Simulation summary

We ran r2SCAN meta-GGA on Ti₂TaNbAl₁₂ (space group Pmmm, orthorhombic) (+2% uniaxial deformation along [100]) and found that its computed band gap is 0.00 eV.
When Ge₁₁Si (space group P3m1, trigonal) is calculated with GFN1-xTB (tight binding), the Hill-averaged shear modulus GH is 33.73 GPa, the polycrystalline Young's modulus (Hill) is 87.22 GPa, the second-order elastic constant C11 is 120.9 GPa, the second-order elastic constant C12 is 50.82 GPa, the second-order elastic constant C13 is 39.17 GPa and the second-order elastic constant C33 is 131.4 GPa.
When MnFePdNi5 (space group Amm2) (-2.4% uniaxial strain along [010]) is calculated with DFT (PBE), the near-Fermi-level density of states (DOS, window half-width ≈ 0.2 eV) is 0.713 states/eV per atom, the spin polarization ratio near the Fermi energy is -45.35 %, the maximum site-projected spin moment is 3.438 Bohr magnetons, the ΔE vs. the undeformed cell is 3.090 meV per atom and the uniaxial stress (+ tensile, − compressive) is -3.387 GPa.
When GaInPAs (space group R3m) is calculated with r2SCAN meta-GGA, the cell volume per atom is 24.3 Å³ per atom.